gas-phase reaction CH3CH2OH + Si(CH3)(OSiH3)3 → CH4 + Si(OSiH3)3(OCH2CH3), second reactant: a molecular model of a methyl; surface modeled: a low-k organosilicate by r²SCAN-D4//ωB97X-D3(BJ) (remark: not checked against measurements) -> reaction enthalpy ΔH_r (298 K) -115.8 kJ mol⁻¹
dissociation of adsorbed RuH₂(PF₃)₂ into adsorbed RuH₂(PF₃) and PF₃ on the Al-terminated RuAl(100) surface by harmonic transition-state theory on RPBE//rev-vdW-DF2 (remark: an adsorbate has partly split) -> log10 of the reverse reaction rate per site in s⁻¹ at unit coverages and 300 °C 0.9
a-InGaZnO₄, O atom (neighbours Ga at 1.93 Å (which has 3 O), In at 2.18 Å (6 O), In at 2.18 Å (5 O), In at 2.23 Å (4 O); 2.77 Å from the defect) at an O vacancy holding one H (charge 0; as H on metal; the missing O was bonded to 2 In and 1 Ga; nearest metals Ga at 2.1 Å, Ga at 2.3 Å, In at 2.5 Å, In at 2.7 Å and In at 3.4 Å) by r2SCAN (remark: a learned potential made the glass; it may ionize in a larger cell; this form is never the stable one in HSE06) -> s-orbital spin population in the atom's PAW sphere 0.009 electrons, p-projected spin density integrated over the atomic PAW sphere 0.034 electrons
SiH₂F₂ adspecies on the Si termination of Mo₃Si(110) by detailed balance with unit sticking on optB88-vdW//rev-vdW-DF2 (remark: the same calculation in rev-vdW-DF2 missed its lab check on binding energies) -> log10 of the desorption rate constant in s⁻¹ at 200 °C 3.4, log10 of the desorption rate constant in s⁻¹ at 300 °C 5.8, log10 of the desorption rate constant in s⁻¹ at 400 °C 7.4